Calculated properties

L12 AuCu3 (#221), Al dopant on a Cu site, 1 out of 24 by DFT-PBEsol → substitution energy E_sub -0.88 eV
Al3Cu8Ni (#5), Au dopant on a Cu site (site 5 of 5), 1 out of 32 by DFT-r2SCAN → density of states within about 0.4 eV of the Fermi energy 0.339 states/eV per atom
CsBr3 (cesium tribromide) (#62), Se dopant on a Br site (4-fold site), 1 out of 24 by r2SCAN+D3(BJ) → computed electronic gap between occupied and empty levels 0.997 eV
TaCl4 (tantalum tetrachloride) (#12) by optB88-vdW → computed electronic gap between occupied and empty levels 1.111 eV
AsMnNi14 (#123), neutral antisite Mn on the Ni sublattice (site 2 of 5), 32 atoms/cell by DFT-r2SCAN → average outward breathing displacement of the defect's nearest neighbours 0.028 Å, largest displacement of a host atom 0.034 Å
Ge2Ir2Tb (#129) by DFT-HSE06 → density of states within about 0.2 eV of the Fermi energy 0.386 states/eV per atom, electron spin polarization in an energy window around E_F 1.66 %, highest spin moment of any atom 6.080 μB
Pt3Bi2Se2 (I213), Pd substituting for Pt, 1 in 12 by AM05 → density of states within about 0.4 eV of the Fermi energy 0.267 states/eV per atom
Pd6TaV (#123) by SOGGA → density of states within about 0.4 eV of the Fermi energy 0.749 states/eV per atom, highest spin moment of any atom 1.907 μB